Calculated properties

With r²SCAN+rVV10 on rescaled r²SCAN geometries, we obtain for interstitial H in Ir in Fm-3m (another low site, H next to 4 Ir, 1.67 Å from the nearest ideal Ir site) (remark: not checked against measurements) a relative energy E$_{rel}$ with respect to the site most favoured by r2SCAN (H with 6 neighbouring Ir, no zero-point correction) of 0.20 eV.
With RPBE on rescaled r²SCAN geometries, we obtain for the point defect $\mathrm{H_{i}}$ in Mo$_{3}$Si in Pm-3n (alternative low-energy configuration, H coordinated to 1 Si and 3 Mo, 1.63 Å from the closest Si site of the defect-free lattice) (remark: not checked against measurements) a relative energy E$_{rel}$ with respect to the site most favoured by r2SCAN (H with 4 neighbouring Mo, no zero-point correction) of 0.18 eV.
Calculations on interstitial F in Mo3Al in Pm-3n (another low site, F next to 1 Al and 3 Mo, 1.47 Å from the nearest ideal Al site) with r²SCAN+rVV10 on rescaled r²SCAN geometries (remark: not checked against measurements) yield an E − E$_{ref}$ (no ZPE, ref. = most stable site in r2SCAN, with F adjacent to 1 Al + 3 Mo) of 0.07 eV.
Calculations on the point defect $\mathrm{Cl_{i}}$ in Mo in Im-3m (another low-energy configuration, Cl with 6 neighboring Mo, 1.58 Å from the closest Mo site of the perfect crystal) with PBEsol on rescaled r²SCAN geometries (remark: not checked against measurements) yield a relative energy E$_{rel}$ with respect to the site most favoured by r2SCAN (Cl with 4 neighbouring Mo, no zero-point correction) of 0.11 eV.
Calculations on the point defect $\mathrm{C_{i}}$ in NiAl in Pm-3m (alternative low-energy configuration, C coordinated to 2 Al and 4 Ni, 1.43 Å from the closest Al site of the defect-free lattice) with RPBE on rescaled r²SCAN geometries (remark: not checked against measurements) yield an E − E$_{ref}$ (no ZPE, ref. = most stable site in r2SCAN, with C adjacent to 2 Ni + 4 Al) of 0.00 eV.
With RPBE on rescaled r²SCAN geometries, we obtain for the point defect $\mathrm{H_{i}}$ in MoN in Pnma (alternative low-energy configuration, H coordinated to 3 Mo and 4 N, 1.73 Å from the closest Mo site of the defect-free lattice) (remark: not checked against measurements) an E − E$_{ref}$ (no ZPE, ref. = most stable site in r2SCAN, with H adjacent to 3 Mo + 4 N) of 0.00 eV.
Calculations on the point defect $\mathrm{C_{i}}$ in Ti$_{2}$N in P4$_{2}$/mnm (another low-energy configuration, C with 6 neighboring Ti, 1.78 Å from the closest Ti site of the perfect crystal) with r2SCAN (remark: not checked against measurements; the lowest interstitial has a host atom off its site, which may take a high barrier to reach) yield a relative energy (above r2SCAN's most stable site, which has C next to 6 Ti, host N displaced off the lattice sites; without zero-point energy) of 0.09 eV.
Calculations on interstitial C in TiSi in Pnma (another low site, C next to 4 Ti and 2 Si, 1.78 Å from the nearest ideal Ti site) with r²SCAN+rVV10 on rescaled r²SCAN geometries (remark: not checked against measurements) yield an E − E$_{ref}$ (no ZPE, ref. = most stable site in r2SCAN, with C adjacent to 2 Si + 4 Ti) of 0.01 eV.
Calculations on the point defect $\mathrm{N_{i}}$ in RhAl in Pm-3m (alternative low-energy configuration, N coordinated to 2 Al and 4 Rh, 1.49 Å from the closest Al site of the defect-free lattice) with PBEsol on rescaled r²SCAN geometries (remark: not checked against measurements) yield an E − E$_{ref}$ (no ZPE, ref. = most stable site in r2SCAN, with N adjacent to 2 Rh + 4 Al) of 0.09 eV.
With r2SCAN, we obtain for interstitial H in Hf in P63/mmc (another low site, H next to 6 Hf, 2.23 Å from the nearest ideal Hf site) (remark: not checked against measurements) a relative energy E$_{rel}$ with respect to the site most favoured by r2SCAN (H with 4 neighbouring Hf, no zero-point correction) of 0.10 eV.
Calculations on the point defect $\mathrm{Cl_{i}}$ in PtAl$_{2}$ in Fm-3m (a further low-energy defect structure, host Al dislodged to an off-lattice position by Cl taking its site, 4 Pt and 4 Al around the Cl atom, which lies 0.41 Å from the closest ideal Al site) with PBEsol on rescaled r²SCAN geometries (remark: not checked against measurements; a lower, broken-up form of the interstitial isn't counted) yield an energy relative to the most stable r2SCAN site (Cl with 3 Pt and 4 Al neighbors, host Al displaced off the lattice sites) excluding zero-point energy of 0.01 eV.
With RPBE on rescaled r²SCAN geometries, we obtain for the point defect $\mathrm{C_{i}}$ in TaN in P-6m2 (another low-lying site, C displaces N and occupies its site, adjacent to 6 Ta (host N off the lattice sites), 0.03 Å from the nearest ideal N site) (remark: not checked against measurements) a relative energy (above r2SCAN's most stable site, which has C next to 1 N, host N displaced off the lattice sites; without zero-point energy) of -0.03 eV.
With r2SCAN, we obtain for the point defect $\mathrm{H_{i}}$ in Pt in Fm-3m (another low-energy configuration, H with 3 neighboring Pt, 1.71 Å from the closest Pt site of the perfect crystal) (remark: not checked against measurements; run without spin, though r2SCAN would give the crystal moments) a relative energy E$_{rel}$ with respect to the site most favoured by r2SCAN (H with 4 neighbouring Pt, no zero-point correction) of 0.09 eV.
With PBEsol on rescaled r²SCAN geometries, we obtain for the point defect $\mathrm{O_{i}}$ in TiSi$_{2}$ in Fddd (another low-energy configuration, O with 2 neighboring Si, 1.26 Å from the closest Si site of the perfect crystal) (remark: not checked against measurements) an E − E$_{ref}$ (no ZPE, ref. = most stable site in r2SCAN, with O adjacent to 2 Si + 1 Ti) of 0.09 eV.
With PBEsol on rescaled r²SCAN geometries, we obtain for interstitial H in V2AlC in P63/mmc (another low site, H next to 1 Al and 3 V, 1.53 Å from the nearest ideal Al site) (remark: not checked against measurements) a relative energy (above r2SCAN's most stable site, which has H next to 3 V and 3 Al and 1 C; without zero-point energy) of 0.11 eV.
Calculations on the point defect $\mathrm{O_{i}}$ in IrSi in Pnma (alternative low-energy configuration, O coordinated to 2 Si and 1 Ir, 1.39 Å from the closest Si site of the defect-free lattice) with r²SCAN+rVV10 on rescaled r²SCAN geometries (remark: not checked against measurements) yield an E − E$_{ref}$ (no ZPE, ref. = most stable site in r2SCAN, with O adjacent to 1 Si + 3 Ir) of 0.00 eV.
With RPBE on rescaled r²SCAN geometries, we obtain for the point defect $\mathrm{H_{i}}$ in Ti$_{2}$AlN in P6$_{3}$/mmc (another low-lying interstitial site, H adjacent to 3 Ti, 3 Al and 1 N, closest Ti site of the pristine host 2.03 Å away) (remark: not checked against measurements) an E − E$_{ref}$ (no ZPE, ref. = most stable site in r2SCAN, with H adjacent to 1 Al + 3 Ti) of 0.03 eV.
With RPBE on rescaled r²SCAN geometries, we obtain for the point defect $\mathrm{H_{i}}$ in Ta$_{2}$C in P-3m1 (alternative low-energy configuration, H coordinated to 6 Ta and 2 C, 2.17 Å from the closest Ta site of the defect-free lattice) (remark: not checked against measurements) a relative energy E$_{rel}$ with respect to the site most favoured by r2SCAN (H with 4 neighbouring Ta, no zero-point correction) of 0.10 eV.
Calculations on the point defect $\mathrm{H_{i}}$ in W in Pm-3n (another low-energy configuration, H with 4 neighboring W, 1.75 Å from the closest W site of the perfect crystal) with r2SCAN (remark: not checked against measurements) yield a relative energy E$_{rel}$ with respect to the site most favoured by r2SCAN (H with 4 neighbouring W, no zero-point correction) of 0.09 eV.
With PBEsol on rescaled r²SCAN geometries, we obtain for the point defect $\mathrm{H_{i}}$ in W$_{2}$C in P-31m (another low-lying site, H displaces C and occupies its site, adjacent to 6 W (host C off the lattice sites), 0.42 Å from the nearest ideal C site) (remark: not checked against measurements) an E − E$_{ref}$ (no ZPE, ref. = most stable site in r2SCAN, with H adjacent to 6 W + 2 C) of 0.30 eV.
Calculations on the point defect $\mathrm{He_{i}}$ in Cu in Fm-3m (another low-energy configuration, He with 6 neighboring Cu, 1.79 Å from the closest Cu site of the perfect crystal) with r2SCAN (remark: not checked against measurements) yield a relative energy E$_{rel}$ with respect to the site most favoured by r2SCAN (He with 4 neighbouring Cu, no zero-point correction) of 0.05 eV.
Calculations on the point defect $\mathrm{F_{i}}$ in NiSi in Pnma (alternative low-energy configuration, F coordinated to 1 Si and 3 Ni, 1.02 Å from the closest Si site of the defect-free lattice) with r²SCAN+rVV10 on rescaled r²SCAN geometries (remark: not checked against measurements) yield a relative energy (above r2SCAN's most stable site, which has F next to 1 Si and 2 Ni, host Si displaced off the lattice sites; without zero-point energy) of 0.08 eV.
With PBEsol on rescaled r²SCAN geometries, we obtain for interstitial Cl in Ta2N in P-31m (another low site, Cl next to 6 Ta and 8 N, 2.16 Å from the nearest ideal Ta site) (remark: not checked against measurements; the lowest interstitial has a host atom off its site, which may take a high barrier to reach) an energy relative to the most stable r2SCAN site (Cl with 6 Ta and 1 N neighbors, host N displaced off the lattice sites) excluding zero-point energy of 0.44 eV.
Calculations on interstitial H in Ti in P63/mmc (another low site, H next to 4 Ti, 1.76 Å from the nearest ideal Ti site) with r2SCAN (remark: not checked against measurements) yield a relative energy E$_{rel}$ with respect to the site most favoured by r2SCAN (H with 6 neighbouring Ti, no zero-point correction) of 0.08 eV.
Calculations on the point defect $\mathrm{O_{i}}$ in TiAl$_{3}$ in I4/mmm (alternative low-energy configuration, O coordinated to 1 Ti and 4 Al, 1.83 Å from the closest Ti site of the defect-free lattice) with RPBE on rescaled r²SCAN geometries (remark: not checked against measurements) yield an E − E$_{ref}$ (no ZPE, ref. = most stable site in r2SCAN, with O adjacent to 3 Al + 2 Ti) of 0.00 eV.
Calculations on the point defect $\mathrm{H_{i}}$ in Nb$_{2}$N in P-31m (alternative low-energy configuration, H coordinated to 6 Nb and 2 N, 2.17 Å from the closest Nb site of the defect-free lattice) with r2SCAN (remark: not checked against measurements) yield an E − E$_{ref}$ (no ZPE, ref. = most stable site in r2SCAN, with H adjacent to 6 Nb + 2 N) of 0.03 eV.
With RPBE on rescaled r²SCAN geometries, we obtain for the point defect $\mathrm{Cl_{i}}$ in Al$_{3}$Sc in Pm-3m (alternative low-energy configuration, Cl coordinated to 3 Al and 1 Sc, 1.67 Å from the closest Al site of the defect-free lattice) (remark: not checked against measurements) a relative energy (above r2SCAN's most stable site, which has Cl next to 4 Al and 2 Sc, host Al displaced off the lattice sites; without zero-point energy) of 0.04 eV.
With r²SCAN+rVV10 on rescaled r²SCAN geometries, we obtain for the point defect $\mathrm{H_{i}}$ in Pd in Fm-3m (another low-energy configuration, H with 6 neighboring Pd, 1.96 Å from the closest Pd site of the perfect crystal) (remark: not checked against measurements; run without spin, though r2SCAN would give the crystal moments) a relative energy E$_{rel}$ with respect to the site most favoured by r2SCAN (H with 4 neighbouring Pd, no zero-point correction) of -0.02 eV.